Computed values

[r²SCAN on r²SCAN+rVV10 geometries] half-monolayer (2×1) phase of O in triply coordinated sites on Mo(110), surface Mo atom (bonded to O and 10 Mo, and to C of the adsorbate; 1.0 Å below the adsorbate-free surface's top heavy atom) beside reacted GaEt3 (split into C4H10Ga (on O) and C2H5 (on Mo)), coverage 0.89 per nm² (remark: other products may be lower): initial-state Bader charge of Mo (no core hole) = 0.59 e, q_Bader(Mo) with the core hole (hole charge included) = 0.13 e
[harmonic transition-state theory on optB88-vdW//rev-vdW-DF2] surface reaction IrCl₂_ads → IrCl_ads + Cl_ads on single-crystal Ir(111) (remark: the same calculation in rev-vdW-DF2 missed its lab check on barriers; a bond is so stretched that an adsorbate may be little more than its pieces): log10 kf(200 °C) in s⁻¹ = 10.4, log10 kf(300 °C) in s⁻¹ = 10.8, log10 kf(400 °C) in s⁻¹ = 11.1
[PBE0-D3(BJ)] gaseous Sr(iPrCp)2: total dipole moment = 1.87 D, HOMO energy level = -5.80 eV, calculated energy difference between the LUMO and the HOMO = 5.22 eV, zero-point vibrational energy = 876.9 kJ mol⁻¹, standard-state entropy at 298 K = 588 J/(mol K), harmonic frequency of the strongest IR band = 762 cm^-1
[PBEsol on HSE06 geometries] monoclinic HfO2 (P21/c), interstitial Fe, charge +1, spin 3/2, about Ci symmetry: total iron spin population = 2.80 electrons, total hafnium spin population = -0.09 electrons, total oxygen spin population = 0.29 electrons